the reaction RuCp2* → Ru(cyclo[CCHCHCHCH])(Cp)* + H* on Ru(10-11) by optB88-vdW//rev-vdW-DF2 (remark: the same calculation in rev-vdW-DF2 missed its lab check) => activation barrier from the adsorbed reactant 0.46 eV, energy of the transition state relative to the gas-phase reactant -0.81 eV
dissociation of adsorbed CH3NHCH2 into adsorbed CH3NHCH and H on Mo(110) by optB88-vdW//rev-vdW-DF2 (remark: the same calculation in rev-vdW-DF2 missed its lab check) => activation barrier from the adsorbed reactant 0.60 eV
decomposition of adsorbed SiHOCH(CH2N(CH3)2)(CH3) to adsorbed SiOCH(CH2N(CH3)2)(CH3) and an adsorbed hydrogen atom on the silicon-terminated (111) surface of NiSi2 by r²SCAN+rVV10//rev-vdW-DF2 (remark: the same calculation in rev-vdW-DF2 missed its lab check) => activation barrier from the adsorbed reactant 0.32 eV
the reaction CH3CH* → CH2CH* + H* on Al/Rh-terminated RhAl(110) by RPBE//rev-vdW-DF2 => activation barrier from the adsorbed reactant 0.61 eV
breakup of an adsorbed B2 molecule into 2 surface-bound boron atoms on the Si-terminated (112) face of WSi2 in its tetragonal structure by RPBE//rev-vdW-DF2 (remark: the surface itself rearranges; the barrier may be too low, as DFT didn't follow the whole path) => activation barrier from the adsorbed reactant 1.69 eV
CH2CHCH2* → CH2CHCH* + H* on Al/Ir-terminated IrAl(110) by r²SCAN+rVV10//rev-vdW-DF2 (remark: the same calculation in rev-vdW-DF2 missed its lab check) => activation barrier from the adsorbed reactant 0.88 eV
the reaction CH3CCH* → CH2CCH* + H* on Al/Sc-terminated Al3Sc(111) by optB88-vdW//rev-vdW-DF2 (remark: the same calculation in rev-vdW-DF2 missed its lab check) => activation barrier from the adsorbed reactant 1.03 eV, energy of the transition state relative to the gas-phase reactant -1.21 eV
dissociation of adsorbed CH3CH2OH into adsorbed CH3CH2O and H on Rh(111) by rev-vdW-DF2 (remark: this method missed its lab check) => activation barrier from the adsorbed reactant 0.80 eV, energy of the transition state relative to the gas-phase reactant 0.05 eV
dissociation of adsorbed CH2CH into adsorbed C2H2 and H on W(110) by RPBE//rev-vdW-DF2 => activation barrier from the adsorbed reactant 0.09 eV
dissociation of adsorbed AlHF2 into adsorbed AlHF and F on Ir(111) by r²SCAN+rVV10//rev-vdW-DF2 (remark: the same calculation in rev-vdW-DF2 missed its lab check; a bond is so stretched that an adsorbate may be little more than its pieces; the barrier may be too low, as DFT didn't follow the whole path; the barrier may be far too high, as the path may not begin at the reactant's lowest pose) => activation barrier from the adsorbed reactant 2.68 eV
reaction cyclo[CH2CH2CH2CHCH]* → cyclo[CH2CH2CHCHCH]* + H* on Si-terminated TiSi(210) (axes b < c < a) by optB88-vdW//rev-vdW-DF2 (remark: the same calculation in rev-vdW-DF2 missed its lab check) => activation barrier from the adsorbed reactant 0.84 eV, energy of the transition state relative to the gas-phase reactant -0.06 eV
surface reaction MoO2(HBr)(NH2)(ads) → MoO2(NH2)(ads) + HBr(ads) on Mo/N-terminated β-Mo2N(001) by RPBE//rev-vdW-DF2 (remark: only an estimate, as no saddle converged; further bonds break past the saddle) => activation barrier from the adsorbed reactant 0.09 eV